Simulation summary

r2SCAN meta-GGA predicts that the (10-10) surface plane of Ti3Hf3GeSi2 [P-62m] (6.0 Å thick film) has a mean distance to the nearest neighbour of 2.647 Å, a distance between the film's outermost nuclei of 4.645 Å and a shortest distance between two atoms of 2.577 Å. HSE06 hybrid DFT predicts that BaSrScTiO6 [F-43m] has a bulk modulus of 157 GPa. GGA-PBEsol predicts that the point defect Cl_{i}^× in RbCuCl3 (rubidium copper trichloride) [C2/c] (periodic cell with 40 atoms) has a largest spin moment on one atom of 0.504 μB. r2SCAN-L gives the strontium copper phosphide SrCuP [P-6m2] (remark: doubtful: it includes the strain energy of another functional's geometry) an energy of formation of -0.89 eV per atom. r2SCAN meta-GGA gives the (001) surface plane of LaTaO4 (lanthanum tantalate) [I41/a] (8.6 Å thick film) an ionization potential of 7.09 eV. N12-SX predicts that a thin (010)-oriented layer of HCdOF (thickness t ≈ 11 Å (ordered-cell indices), Br substitution at the outermost F sites) has a theoretical band gap of 2.66 eV. HSEsol predicts that SrPdAuAsBi [P4/nmm] has a theoretical band gap of 0.00 eV. r2SCAN+D3(BJ) predicts that AuGeP2 [I-42d] has a density of states within about 0.4 eV of the Fermi level of 0.418 states/eV per atom. GGA-PBEsol gives MgTi4InN2 [P-6m2] a volume of 14.2 Å³ per atom. r2SCAN meta-GGA predicts that the point defect O_{N} (next to 2 Ga and 2 In) in ordered In0.5Ga0.25Al0.25N [Amm2] (6.25% O-doped) has a lattice constant a of 3.327 Å, a lattice constant b of 6.640 Å, a lattice constant c of 9.544 Å, a mean distance from the doped site to its 4 nearest neighbours of 2.112 Å and a change in volume per atom of 0.798 %. HSE06 hybrid DFT predicts that a thin (110)-oriented layer of Ta-Zn compound Ta8Zn (thickness ~14 Å, Nb replacing the outermost Ta atoms) has a theoretical band gap of 0.00 eV. DFT-LDA predicts that the lanthanum nickel antimonide LaNiSb [P63/mmc] has a theoretical band gap of 0.00 eV. HSE06 hybrid DFT predicts that the (100) surface plane of Ca-Pd-In compound CaPd4In2 [P42/mnm] (3.9 Å thick film) has a work function of 4.08 eV. r2SCAN meta-GGA gives the (001) surface of Ti4Pd4Zn [I4/mmm] (3.8 Å film) a mean distance to the nearest neighbour of 2.561 Å, a distance between the film's outermost nuclei of 1.956 Å and a shortest distance between two atoms of 2.551 Å. r2SCAN meta-GGA predicts that ordered Ba0.5Sr0.5Cl2 [R-3m] has an energy of formation of -2.88 eV per atom. r2SCAN meta-GGA predicts that the point defect V_{Zr}^× in zirconium titanium carbide Zr2TiC3 [I4/mmm] (periodic cell with 30 atoms) has a density of states within about 0.4 eV of the Fermi level of 0.263 states/eV per atom. SG4 predicts that the point defect Cd_{Al} (site 1 of 2) in scandium aluminum nitride Sc4Al3N7 [C2/m] (1/9 substitution) has a substitution energy of 5.11 eV. GGA-PBEsol gives the (001) surface plane of magnesium iridium germanide MgIrGe [P4/nmm] (12.3 Å thick film) a theoretical band gap of 0.00 eV. DFT-LDA gives the magnesium mercury oxide MgHg2O3 [P1] (remark: doubtful: it includes the strain energy of another functional's geometry) an energy of mixing from HgO and MgO in the P3221 structure of 101.6 meV/atom. HSE06 hybrid DFT gives the point defect As_{Ga}^× (site 4 of 4) in ordered GaP0.125As0.875 [Cmm2] (periodic cell with 32 atoms) a theoretical widest gap near the Fermi level of 0.787 eV and a theoretical gap between filled and empty levels of 0.787 eV. HSE06 hybrid DFT predicts that BaSc2S3 [P-3m1] has a density of states within about 0.2 eV of the Fermi level of 0.387 states/eV per atom. HSE06 hybrid DFT gives the (11-20) surface plane of ordered ScTe0.5S0.5 [R3m] (7.5 Å thick film) a density of states within about 0.2 eV of the Fermi level of 0.419 states/eV per atom. r2SCAN meta-GGA predicts that the (11-20) surface of NaGeP [P63mc] (9.0 Å film) has a surface energy of 0.80 J/m². r2SCAN meta-GGA gives the (110) surface of Sc5Co4Ga [P4/mmm] (6.6 Å film) a surface energy of 1.75 J/m².